Calculated properties

A neutral Rh-on-Zn antisite (next to 4 Cu, 2 Rh and 6 Zn) in RhCu2Zn5 [C2/m] (32-atom cell, from the pure elements) was studied in HSE06 hybrid DFT (remark: doubtful: it includes the strain energy of another functional's geometry), where its E_f equals -0.17 eV.
Within DFT (PBEsol), a neutral F vacancy (site 1 of 3) in AgCu4F8 [C2/m] (26-atom cell, from the pure elements) is found to have an E_f of 2.72 eV.
Within DFT (PBEsol), a neutral Sn vacancy (next to 4 Si) in Sn3GeSi2 [I-4m2] (30-atom cell, from the pure elements) (remark: doubtful) is found to have an E_f of 1.97 eV.
A neutral Cu vacancy in a sheet of CuGeO3 (30-atom cell, from the pure elements) was studied in GAM (remark: not the ground state; doubtful: it includes the strain energy of another functional's geometry), where its E_f equals 2.37 eV.
Within rev-vdW-DF2, the neutral Ge vacancy (next to 3 Hf and 6 Ti) in trigonal HfTiGe [P31m, #157] (27-atom supercell, referenced to the pure elements) (remark: doubtful: it includes the strain energy of another functional's geometry) is found to have an E_f of 3.33 eV.
The neutral In vacancy (site 2 of 2) in orthorhombic Au₁₂AgIn₃ [Amm2, #38] (32-atom supercell, referenced to the pure elements) was studied in HSE06 hybrid DFT (remark: doubtful: it includes the strain energy of another functional's geometry), where its E_f equals 1.28 eV.
Within r2SCAN meta-GGA, a neutral As-on-P antisite in monoclinic B₂PAs [Cm, #8] (+1.2% biaxial strain in the (101̄0) plane (cubic {211}), 36-atom supercell, referenced to the pure elements) (remark: doubtful: it includes the strain energy of another functional's geometry) is found to have an E_f of 0.67 eV.
A neutral Zr vacancy (15-fold site) in MgZr3N [Cmcm] (30-atom cell, from the pure elements) was studied in r2SCAN meta-GGA, where its E_f equals 3.54 eV.
Within HSE06 hybrid DFT, the neutral H interstitial in trigonal YSc₃In₂N₆ [P3̄m1, #164] (36-atom supercell, referenced to the pure elements) (remark: doubtful: it includes the strain energy of another functional's geometry) is found to have an E_f of 1.55 eV.
The neutral Zr vacancy in tetragonal Zr₂MoSi₂ [P4/mbm, #127] (30-atom supercell, referenced to the pure elements) was studied in HSE06 hybrid DFT (remark: doubtful: it includes the strain energy of another functional's geometry), where its E_f equals 5.19 eV.
Within rVV10, a neutral In-on-Ga antisite (site 1 of 2) in In3GaSe4 [P1] (32-atom cell, from the pure elements) is found to have an E_f of 0.07 eV.
A neutral Zn-on-Cd antisite in CdZnSe2 [I-42d] (32-atom cell, from the pure elements) was studied in DFT (PBEsol), where its E_f equals -0.10 eV.